Calculated properties

[HSE06 on r2SCAN+rVV10 geometries] Ba-doped monoclinic ZrO₂ (P21/c) with Ba on 3.12% of cation sites and charge-compensating vacancies on 1.56% of O sites, clamped to the polar phase's (111) plane at +2% biaxial strain, in its own lowest orientation, one quasi-random Zr31BaO63 cell (remark: not checked against measurements): highest occupied state relative to that of the polar Pca2_1 film (anion alignment) = -0.06 eV, CBM relative to the polar Pca21 film's CBM, anion-aligned = -0.03 eV
[HSE06 on r2SCAN+rVV10 geometries] La-doped, O-deficient tetragonal Hf₀.₅Zr₀.₅O₂ (P42/nmc) with La on 6.25% of cation sites and compensating vacancies on 1.56% of O sites, clamped to the polar phase's (111) plane at +2% biaxial strain, in its own lowest orientation, one quasi-random Hf15Zr15La2O63 cell (remark: not checked against measurements; the tetragonal cell is distorted, and is tetragonal only on average): highest occupied state relative to that of the polar Pca2_1 film (anion alignment) = 0.06 eV, CBM relative to the polar Pca21 film's CBM, anion-aligned = 0.31 eV